Q: What does r2SCAN+rVV10 give for a polar o-phase (Pca21) ZrO₂ (001) film with 12 layers of metal ions and vacuum on both sides (polar axis c, with 2 H2O taken up on each face and 1 × (H⁺ taken off on the positive face and H⁺ added on the negative face) per 27 Å² cell) (remark: not checked against measurements; rough, as the bare film leaves this phase)?
A: The energy change per cell on H₂O uptake, relative to the bare film (negative if favourable) is -7.431 eV.

Q: What does one-shot HSE06 on r2SCAN+rVV10 orbitals and geometries give for a polar o-phase (Pca21) HfO₂ (001) film with 12 layers of metal ions and vacuum on both sides (polar axis c, with 1 × (F⁻ added on the positive face and O replaced by F on the negative face) per 26 Å² cell) (remark: not checked against measurements; rough, as the bare film leaves this phase)?
A: The reaction energy ΔEr of the bare film with HF, releasing H₂O, per pair of charges placed on the faces (negative if exothermic) is -1.279 eV.

Q: What does r2SCAN+rVV10 give for a free-standing (112) slab of tetragonal (P42/nmc) Hf₀.₅Zr₀.₅O₂ with 8 cation layers (indexed on a 3.6 × 3.6 × 5.2 Å cell, Hf and Zr in alternate planes, with 1 × (O replaced by 2 Cl) on each face per 37 Å² cell) (remark: not checked against measurements; the film left that phase as it relaxed, and what it became depends on the search; rough, as the bare film leaves this phase)?
A: The oxygen-to-chlorine substitution energy of the bare film per O replaced by 2 Cl (reactant HCl, byproduct H₂O, negative if favorable) is -2.812 eV.